A Ga atom (bonded to 4 O; 3.11 Å from the defect) at an O vacancy holding one H (charge -1; as H on metal; the missing O was bonded to 2 In, 1 Ga and 1 Zn; nearest metals Zn at 1.8 Å, In at 1.8 Å, Ga at 1.9 Å, In at 2.7 Å and Ga at 3.3 Å) in a-InGaZnO4 (cooling rate 270 K/ps) was studied in HSE06 on r²SCAN geometries (remark: such values missed their lab check; a learned potential made the glass; it may ionize in a larger cell; metals trap two of the electrons, and in HSE06 such forms are almost never as stable as charge +1; includes a lasting rearrangement of the glass), where its NQCC C_Q for Ga-71 equals -14.3 MHz. Within HSE06 on r²SCAN geometries, a Ga atom (bonded to 4 O; 3.67 Å from the defect) at an O vacancy (charge 0; the missing O was bonded to 2 Ga and 1 Zn; nearest metals Ga at 1.6 Å, Ga at 1.7 Å, Zn at 1.8 Å, Ga at 3.7 Å and Zn at 3.9 Å) in amorphous indium gallium zinc oxide with an atomic ratio of In:Ga:Zn = 1:3:2 (remark: such values missed their lab check; a learned potential made the glass) is found to have a NQCC C_Q for Ga-71 of -19.2 MHz.